Simulation summary

Cr2IBr5, 2D sheet, +2% biaxial strain in its plane
functional: PBEsol
average nearest-neighbor distance ⟨dNN⟩: 2.515 Å
geometric thickness (center to center of the outermost atoms): 2.998 Å
smallest first-neighbour distance of chromium: 2.488 Å
largest Cr–ligand distance in the first coordination shell: 2.680 Å

PTO (space group Pm-3m, no. 221), on the lattice of PbHfO3
functional: PBE
average nearest-neighbor distance ⟨dNN⟩: 2.249 Å
⟨d⟩ from the Ti site to its 6 NNs: 2.077 Å